First-principles data

Calculations on P43212 Y2Ge2O7(001) on I4/mmm Ca4Bi2O(001) with r2SCAN+rVV10 yield a d<sub>min</sub> (film–substrate) of 2.24 angstrom.
With HSE06 with spin-orbit coupling where it matters, averaged at 300 K, over all directions, we obtain for InS (space group Pnnm) a direction-averaged hole mass from HSE06 of 0.58 m0.
Calculations on a stack of two TlSiTe<sub>3</sub> monolayers with r2SCAN+rVV10 (remark: this method failed a lab check: work of separation) yield a work of separation W<sub>sep</sub> of 0.316 J/m2.
Calculations on TiN(110)/1L-α-In<sub>2</sub>Se<sub>3</sub> (octahedral In down) with r2SCAN+rVV10 (remark: the sheet didn't stay whole) yield an unrelaxed work of adhesion of 3.01 J/m2, an out-of-plane spacing between the 2D layer and the electrode of 2.39 angstrom, a contact work function of 3.06 eV and a vacuum level with the sheet relative to that without it of 1.50 eV.